First-principles data

| Compound | Space group | Functional | Lowest zone-center optical phonon frequency (negative if imaginary) [1/cm] |
|---|---|---|---|
| Ti4WMn5 | P4/mmm | DFT (PBEsol) | 55.59 |
| Cd1 Cl1 O2 Sb1 | P2₁/m | MACE-MPA-0 (machine-learned potential) | 66.52 |
| Na3SbCo2O6 | C2/m | PET-OMat-S (machine-learned potential) | 133.0 |
| LaIrGe2Si | I4mm | SevenNet-0 (machine-learned potential) | 62.45 |